* MgGeSe2 in P-3m1: r2SCAN volume 22.0 Å³ per atom
* Y2Pt4In3Sn in P-4m2: r2SCAN volume 21.4 Å³ per atom